DFT results

Q: What does hybrid DFT (HSE06) give for Rb2KCoH6 in Fm-3m?
A: The calculated electronic band gap is 4.4 eV.

Q: What does HSE12 give for PtBaTe(11-20) surface in P63/mmc (9.2 Å thick)?
A: The calculated electronic band gap is 0.5 eV.

Q: What does HSE12s give for Cu4Pt3Pd in Im-3m?
A: The calculated electronic band gap is 0.0 eV.

Task: estimate the DFT-PBEsol result for TeO2(010) surface in Fdd2 (7.9 Å thick).
Answer: calculated electronic band gap 3.1 eV
In the lab, bulk TeO2 (α, P41212) shows an optical gap of 3.75 eV.

Task: estimate the DFT (LDA) result for Ga2LaGe2(11-20) surface in P-3m1 (4.4 Å thick).
Answer: calculated electronic band gap 0.0 eV

Task: estimate the evGW0@r2SCAN result for Bi4Zn2Sr2CaBa in Cm.
Answer: calculated electronic band gap 0.2 eV

Task: estimate the MS1 result for SiGeN4 in P21/c.
Answer: calculated electronic band gap 3.7 eV

Q: What does DFT-PBEsol give for the (100) surface of Ta8Sn in I4/mmm (9.8 Å film)?
A: The calculated electronic band gap is 0.0 eV.

Q: What does hybrid DFT (HSE06) give for NiSrTeO6(11-20) surface in P312 (5.0 Å thick)?
A: The calculated electronic band gap is 3.3 eV.

Q: What does vdW-DF3-opt2 give for Bi3CuO6 in P2/m?
A: The calculated electronic band gap is 0.6 eV.

Q: What does DFT (r2SCAN) give for Ag2GeS2Se(110) surface in Cmc21 (18.0 Å thick)?
A: The calculated electronic band gap is 1.2 eV.

Q: What does hybrid DFT (HSE06) give for CaAu2Zn5 in Immm?
A: The calculated electronic band gap is 0.0 eV.

Q: What does v2-sregTM give for BiInMg(001) surface in Pnma (12.8 Å thick)?
A: The calculated electronic band gap is 0.0 eV.

Task: estimate the HISS result for Zn2AgPd(110) surface in Fm-3m (6.5 Å thick).
Answer: calculated electronic band gap 0.0 eV

Task: estimate the hybrid DFT (HSE06) result for Al2Ga3InN3AsP2 in P1.
Answer: calculated electronic band gap 0.0 eV

Q: What does DFT (LDA) give for Ru5RhPt2 in P3m1?
A: The calculated electronic band gap is 0.0 eV.

Task: estimate the HSE03 result for ZnCd2S3 in Pmn21.
Answer: calculated electronic band gap 2.1 eV

Task: estimate the N12 result for YHf4Ru5 in P4/mmm.
Answer: calculated electronic band gap 0.0 eV

Q: What does DFT (r2SCAN) give for orthorhombic Co2Si?
A: The calculated electronic band gap is 0.0 eV.
Experiment gives Co2Si (Pnma) a band gap of 0 eV (metallic, no gap).

Task: estimate the DFT-PBEsol result for TaTiB3 in Cmcm.
Answer: calculated electronic band gap 0.0 eV

Q: What does hybrid DFT (HSE06) give for ZrTiSiGe in Pm?
A: The calculated electronic band gap is 0.0 eV.

Task: estimate the DFT-PBEsol result for HgPb4SnSe6 in C2.
Answer: calculated electronic band gap 0.0 eV

Task: estimate the HSE12 result for V3K2RbCl18 in Imm2.
Answer: calculated electronic band gap 2.2 eV

Q: What does HISS give for a (10-10)-oriented film of Ag5Pt (thickness ≈ 13 Å, indexed as {11-20} in the underlying hexagonal cell, Au substituted for the outermost Ag)?
A: The calculated electronic band gap is 0.0 eV.

Task: estimate the hybrid DFT (HSE06) result for AlAg in P63/m.
Answer: calculated electronic band gap 0.0 eV

Task: estimate the HSE06+D3(BJ) result for Sb2OSTe in C2/m.
Answer: calculated electronic band gap 0.9 eV

Q: What does rev-vdW-DF2 give for Sc2SbTe(11-20) surface in R3m (8.1 Å thick)?
A: The calculated electronic band gap is 0.0 eV.

Q: What does hybrid DFT (HSE06) give for ZnMgSr2(110) surface in Fm-3m (8.4 Å thick)?
A: The calculated electronic band gap is 0.0 eV.

Task: estimate the DFT-PBEsol result for Sc6P2As3Sb in C2/m.
Answer: calculated electronic band gap 0.0 eV

Q: What does DFT (LDA) give for AlRuZr4C2(11-20) surface in P-6m2 (8.1 Å thick)?
A: The calculated electronic band gap is 0.0 eV.

Task: estimate the r2SCAN+SOC result for RuTi3(110) surface in P4/mmm (6.4 Å thick).
Answer: calculated electronic band gap 0.0 eV

Q: What does HSE06+D3(BJ) give for a two-dimensional crystal of BiSbSeTe2 in Cm (number of layers: 1)?
A: The calculated electronic band gap is 1.1 eV.